## Ca6CrSO7 (F-43m)
r2SCAN results
E_f: -2.73 eV atom⁻¹

## AgZnGa2 (Cmcm)
r2SCAN+SOC results
E_f: 0.11 eV atom⁻¹

## CaVI4 (P2/m)
PET-OMat-S+D3(BJ) (machine-learned potential) results
E_f: -1.31 eV atom⁻¹

## Sn2GeSi (R3m)
HSE06 results
remark: doubtful: it includes the strain energy of another functional's geometry
E_f: 0.13 eV atom⁻¹

## Cd4Mg2SeTe5 (Cm)
PBEsol results
E_f: -0.56 eV atom⁻¹

## FeCoCd (P63/mmc)
PBEsol results
E_f: 0.44 eV atom⁻¹

## TaMo4Ni (P3m1)
SevenNet-0 (machine-learned potential) results
remark: doubtful: it relaxed to a cell whose proportions differ from the given one's by over 8%
E_f: 0.02 eV atom⁻¹

## Ca2PdAu3Al2 (P3m1)
MACE-MPA-0 (machine-learned potential) results
E_f: -0.71 eV atom⁻¹

## TlHO (P-1)
rev-vdW-DF2 results
E_f: -0.34 eV atom⁻¹
expt.: TlHO (phase not stated): formation enthalpy = -57.1 kcal/mol, or -0.825 eV/atom (298 K)

## Sr2AgBi (P4/mmm), P4/mmm starting geometry (form 1)
RPA@r2SCAN results
E_f: -0.57 eV atom⁻¹

## SrCd5 (F-43m)
HSE06 results
E_f: -0.15 eV atom⁻¹

## Y4CGe2 (I4/mmm)
HSE06 results
remark: doubtful: it includes the strain energy of another functional's geometry
E_f: -0.82 eV atom⁻¹

## TiPt7 (I4/mmm)
PBEsol results
E_f: -0.48 eV atom⁻¹

## CaMoF6 (R-3m)
MS-B86bl results
remark: doubtful: it includes the strain energy of another functional's geometry
E_f: -2.70 eV atom⁻¹

## CoNi2Sn3 (P-3m1)
r2SCAN+rVV10 results
E_f: 0.14 eV atom⁻¹

## Sc5In4Sn (P4/mmm)
PET-OMAD-S (machine-learned potential) results
E_f: -0.53 eV atom⁻¹

## InB3N2As2 (Pmm2)
PET-OMat-S (machine-learned potential) results
remark: doubtful: it includes the strain energy of another functional's geometry
E_f: 0.38 eV atom⁻¹

## Ti4Se5S3 (Pm)
optB86b-vdW results
remark: doubtful: it includes the strain energy of another functional's geometry
E_f: -1.28 eV atom⁻¹

## Mo2SSe3 (P-1)
LDA results
remark: doubtful: it includes the strain energy of another functional's geometry
E_f: -0.69 eV atom⁻¹

## AlGaSnBi2 (P42/mmc)
PBEsol+D3(BJ) results
remark: doubtful: it includes the strain energy of another functional's geometry
E_f: 0.10 eV atom⁻¹

## Os8Al (I4/mmm)
r2SCAN results
E_f: 0.49 eV atom⁻¹

## Cd3Zn2Te5 (R3m)
PBEsol results
E_f: -0.37 eV atom⁻¹

## MnBAsO (Pmc21)
r2SCAN results
remark: doubtful: it includes the strain energy of another functional's geometry
E_f: -0.85 eV atom⁻¹

## RuNiAl2 (P4/mmm)
LDA results
remark: doubtful: it includes the strain energy of another functional's geometry
E_f: -0.69 eV atom⁻¹